Q: What does MEAM (force field) give for CoNi5 (space group C2/m) (-2% biaxial strain in the (001) plane)?
A: The volume is 10.7 Å³/atom.

Task: estimate the MACE-MPA-0 (machine-learned potential) result for AlCr (space group Pm-3m, #221).
Answer: volume 14.1 Å³/atom